Simulation summary

With LDA, we obtain for bilayer WSi2N4 in the parallel AbBcBbA BcCaCcB configuration (compressed along the stacking direction at 4 GPa, stacking written bottom first, anions in caps) (remark: not checked against measurements) an interlayer distance between facing atomic planes of 2.687 Å, an electrostatic potential jump from the vacuum below to the vacuum above of 287.5 mV, an interlayer C-mode frequency (rigid-layer approximation) of 22.3 cm-1, an ω_LBM (rigid layers) of 41.5 cm-1 and a difference in mean electrostatic potential at the atomic sites (upper layer minus lower) of 279.7 mV.
Calculations on a bilayer of BiTeI (Te-Bi-I from the bottom) on BiTeI (I-Bi-Te from the bottom) in AcB CbA stacking (anion positions in capital letters, lowest atomic plane first) with r²SCAN+rVV10 (remark: not checked against measurements) yield an interlayer distance between facing atomic planes of 3.337 Å, an interlayer C-mode frequency (rigid-layer approximation) of 10.3 cm-1 and an ω_LBM (rigid layers) of 21.4 cm-1.
Calculations on HfSSe (S/Hf/Se, bottom to top) atop monolayer HfS2, AbC AcB stacking (site letters run upward, cations lowercase and anions uppercase, layers constrained to equal in-plane lattice constants) with r²SCAN+rVV10 (remark: not checked against measurements) yield an interlayer distance between facing atomic planes of 3.095 Å, an electrostatic potential jump from the vacuum below to the vacuum above of -8.6 mV, an interlayer C-mode frequency (rigid-layer approximation) of 12.7 cm-1, an ω_LBM (rigid layers) of 29.3 cm-1 and an interlayer electron transfer (bottom to top) of -0.74 ×10¹² cm⁻².
Calculations on a bilayer of HfSSe (Se-Hf-S from the bottom) on SnS2 in AbC AbC stacking (sites lettered from the bottom, anions in capitals, strained to a common lattice) with optB86b-vdW (remark: not checked against measurements; sensitive to the choice of valence shells) yield an interlayer distance between facing atomic planes of 2.971 Å.
With LDA, we obtain for a ZrSSe (S-Zr-Se from the bottom) on PtSe2 bilayer in AbC AbC stacking (site letters run upward, cations lowercase and anions uppercase, layers constrained to equal in-plane lattice constants) (remark: not checked against measurements) an interlayer distance between facing atomic planes of 2.709 Å, an electrostatic potential jump from the vacuum below to the vacuum above of -24.5 mV, an interlayer C-mode frequency (rigid-layer approximation) of 21.3 cm-1 and an ω_LBM (rigid layers) of 35.3 cm-1.
With rev-vdW-DF2, we obtain for SnSSe (S/Sn/Se, bottom to top) atop monolayer ZrSe2, AbC AcB stacking (site letters run upward, cations lowercase and anions uppercase, layers constrained to equal in-plane lattice constants) (remark: not checked against measurements; rough, as the gap is nearly or fully closed; sensitive to the choice of valence shells) an interlayer distance between facing atomic planes of 2.942 Å.
With r²SCAN+rVV10, we obtain for a ZrSSe (S-Zr-Se from the bottom) on HfSe2 bilayer in AbC AbC stacking (site letters run upward, cations lowercase and anions uppercase, layers constrained to equal in-plane lattice constants) (remark: not checked against measurements) an interlayer distance between facing atomic planes of 3.059 Å, an electrostatic potential jump from the vacuum below to the vacuum above of -77.0 mV, an interlayer C-mode frequency (rigid-layer approximation) of 16.2 cm-1, an ω_LBM (rigid layers) of 31.6 cm-1 and an interlayer electron transfer (bottom to top) of 0.55 ×10¹² cm⁻².
Calculations on antiparallel bilayer CaI2 with AbC AcB stacking (anion positions in capital letters, lowest atomic plane first) with rev-vdW-DF2 (remark: not checked against measurements; sensitive to the choice of valence shells) yield an interlayer distance between facing atomic planes of 3.433 Å.
Calculations on a bilayer of GaSe-type Ga2SSe (S-Ga-Ga-Se from the bottom) on SnS2 in AbC AccA stacking (site letters run upward, cations lowercase and anions uppercase, layers constrained to equal in-plane lattice constants) with rev-vdW-DF2 (remark: not checked against measurements; sensitive to the choice of valence shells) yield an interlayer distance between facing atomic planes of 3.050 Å.
With rev-vdW-DF2, we obtain for a bilayer of GaSe-type GaInTe2 (Te-Ga-In-Te from the bottom) in AbbA BccB stacking (anion positions in capital letters, lowest atomic plane first) (remark: not checked against measurements; sensitive to the choice of valence shells) an interlayer distance between facing atomic planes of 3.298 Å.
Calculations on a bilayer of α-In2Se3-type Al2Te3 (fourfold side down) in AbBcA BaAcB stacking (sites lettered from the bottom, anions in capitals) with r²SCAN+rVV10 (remark: rough, as the gap is nearly or fully closed) yield an interlayer distance between facing atomic planes of 3.570 Å, an interlayer C-mode frequency (rigid-layer approximation) of 11.1 cm-1 and an ω_LBM (rigid layers) of 20.3 cm-1.
With r²SCAN+rVV10, we obtain for bilayer GaSe (parallel, AbbA BccB stacking) (compressed along the stacking direction at 1 GPa, stacking written bottom first, anions in caps) (remark: not checked against measurements) an interlayer distance between facing atomic planes of 3.130 Å, an electrostatic potential jump from the vacuum below to the vacuum above of -25.9 mV, an interlayer C-mode frequency (rigid-layer approximation) of 16.3 cm-1, an ω_LBM (rigid layers) of 31.0 cm-1, a difference in mean electrostatic potential at the atomic sites (upper layer minus lower) of -26.9 mV and an interlayer electron transfer (bottom to top) of 1.01 ×10¹² cm⁻².
Calculations on the MoSSe/BP bilayer (MoSSe as S-Mo-Se from the bottom, BP uppermost) in AbA Ba stacking (site letters run upward, cations lowercase and anions uppercase, layers constrained to equal in-plane lattice constants) with r²SCAN+rVV10 (remark: not checked against measurements) yield an interlayer distance between facing atomic planes of 3.629 Å, an electrostatic potential jump from the vacuum below to the vacuum above of 827.6 mV, an interlayer C-mode frequency (rigid-layer approximation) of 12.1 cm-1, an ω_LBM (rigid layers) of 51.1 cm-1 and an interlayer electron transfer (bottom to top) of -4.04 ×10¹² cm⁻².